Computed values

When Ba2 Hf1 O6 Ta1 (P4/mmm) is calculated with r2SCAN, the density of states within about 0.2 eV of the Fermi level is 0.244 states/eV per atom.
When Na1 S2 Tl3 (P-4m2) is calculated with PBEsol, the lowest optical phonon at the zone centre (negative if imaginary) is 16.90 cm⁻¹.
We ran SevenNet-0 (machine-learned potential) on Ca1 F5 Pd1 (Immm) (remark: doubtful: it relaxed to a cell whose proportions differ from the given one's by over 8%) and found that its volume is 16.4 Å³/atom.
We ran SevenNet-0 (machine-learned potential) on Hf2 Si4 Ti1 Zr1 (Pm) and found that its energy of formation is -0.85 eV/atom.